DFT results

At the DFT-r2SCAN level, Li2GaAlO4 in C2/m, #12 shows a CBM effective mass of 0.47 m_e.

According to DFT (LDA), Cd3WN4 in Pmn2_1, #31 has a CBM effective mass of 0.76 m_e.

According to rev-vdW-DF2, GeBiSbSe4 in R3m has a CBM effective mass of 0.17 m_e.

According to DFT (LDA), a free-standing 2D crystal of CdSnI3Br in Cm, #8 (2 layers thick) has a CBM effective mass of 0.37 m_e.

At the WC level, InAlS2O in C2, #5 (remark: doubtful: the gap is so narrow that the bands may be inverted) shows a CBM effective mass of 0.12 m_e.

According to r2SCAN+D3(BJ), a sheet of AgP2SbSe6 in C2 (1 layer) has a CBM effective mass of 0.53 m_e.

According to DFT-PBEsol, Y2Al3GaN6 in P1, #1 has a CBM effective mass of 0.60 m_e.

According to PBE+D3(BJ), BiSbSeTe2 in R3m (remark: doubtful: the gap is so narrow that the bands may be inverted) has a CBM effective mass of 0.14 m_e.